First-principles data

CdCl2, two-dimensional (2D) nanosheet; PBE+D3; electron affinity 4.11 eV
SnS2, two-dimensional (2D) nanosheet, two monolayers stacked with a 180° twist, sulfur above sulfur; PBE+D3(BJ); electron affinity 5.27 eV
WS2, two-dimensional (2D) nanosheet, two monolayers in the same orientation, sulfur above sulfur; PBE+D3(BJ); electron affinity 3.82 eV
ordered GaTe0.5Se0.5, two-dimensional (2D) nanosheet, two monolayers in the same orientation, tellurium above gallium; r²SCAN+rVV10 (remark: doubtful); electron affinity 4.50 eV
PtSe2, two-dimensional (2D) nanosheet; WC; electron affinity 4.32 eV
BiSbSTe2, sheet, two layers, turned 180°, Te over Te; PBE+D3(BJ) (remark: doubtful); electron affinity 5.41 eV
CdBr2, two-dimensional (2D) nanosheet; PBE+D3(BJ); electron affinity 3.91 eV
Sb2SeTe2, two-dimensional (2D) nanosheet; PBE+D3 (remark: doubtful); electron affinity 3.79 eV
InSbSe2Te, two-dimensional (2D) nanosheet, 180°-twisted bilayer, Te-on-Se stacking; HSE06 (remark: doubtful); electron affinity 5.75 eV
SnZnSe2, two-dimensional (2D) nanosheet, two monolayers in the same orientation, selenium above zinc; HSE03 (remark: doubtful); electron affinity 5.53 eV
MoSSe, two-dimensional (2D) nanosheet, two monolayers in the same orientation, selenium above sulfur; PBE (remark: doubtful); electron affinity 5.02 eV
MoTe2, two-dimensional (2D) nanosheet, two monolayers in the same orientation, tellurium above tellurium; HSEsol; electron affinity 3.74 eV